Simulation summary

Crystal; Space group; Functional; Range-separation parameter μ [Å⁻¹]
Tl₂InBr₃; P3̄m1, No. 164; a fit to the RPA's screening (on r2SCAN's bands); 1.17
MgSbS₂Br; C2/m, No. 12; a fit to the RPA's screening (on r2SCAN's bands); 1.23